Simulation summary

compound & system & theory & remark & mean internuclear distance r of the bonds taking part in the stretch [angstrom] & longitudinal interatomic force constant (Cartesian IFC) of the bond [eV/Å²] & contribution of the assigned motion to the band [%] \\
\hline
hydroxylated α-cristobalite SiO$_{2}$(101) (single silanols, 4.9 OH/nm²) & band of the symmetric N-C stretch of CH3 bonded to N (3 modes per cell) at the reacting site after the step Hf-O-H* + Hf(NMe2)4 → Hf-O-Hf(NMe2)3* + HNMe2 (earlier: HfCl4 binds at O-H and loses Cl as HCl, then H2O replaces the grafted group's Cl with OH, releasing HCl (three times)), simulation cell of 1.6 nm² & r2SCAN+rVV10 & the product may have lower forms & 1.454 & 19.8 & 77 \\